Simulation summary

Crystal, Symmetry, System, Theory, Result, experiment
KLaO2, "R-3m, no. 166", -, r2SCAN+rVV10, density 4.76 g/cm³; formation energy ΔEcp relative to the most competing phases -115 meV atom⁻¹; cohesive energy Ec 5.61 eV per atom, "density = 4.68 g/cm³ (α-NaFeO2 type, powder, directly measured, not X-ray density)"
scheelite zirconium orthogermanate, -, "ion: O, by: vacancy, directions: 1", "a search for hops corrected in HSE06 (with a learned potential, which alone relaxed some or all structures)", O vacancy migration barrier along the lowest-energy path (HSE06) 1.35 eV, -
Be11PdSe12, "P321, no. 150", -, r²SCAN, net magnetic moment μ 0.0 μB/atom, -
orthorhombic LaYO3, Pnma, -, TASK, calculated TASK lowest direct band gap minus fundamental band gap 0.06 eV, -